Compound & System & Functional & Remark & ΔE$_{ads}$ before reaction (negative if bound) [eV] & Reaction energy relative to the separated reactants [eV] & Product energy referenced to the separated reactants, at the energetically preferred site found [eV] \\
\hline
bare Si(100) with asymmetric dimers in a p(2×2) arrangement & reaction Ti(NMe2)4 → Ti(NMe2)3* + NMe2* (dissociative adsorption), slab model with a 1.18 nm² lateral cell & r²SCAN+rVV10 & not checked against measurements & -3.48 & -3.82 & -3.92 \\
alpha-cristobalite SiO$_{2}$ (101) surface, single silanol coverage 4.9 /nm² & reaction O-Hf(MeCp)2(OMe)* + O3 → O-Hf(MeCp)(OMe)(MeCpO3)* (oxidant's insertion; following O-H* + Hf(MeCp)2Me(OMe) → O-Hf(MeCp)2(OMe)* + CH4; the grafted Hf is bonded to one O of the surface), slab model with a 1.63 nm² lateral cell & HSE06-D3(BJ)//r²SCAN+rVV10 & not checked against measurements & -0.21 & -1.04 & -1.45 \\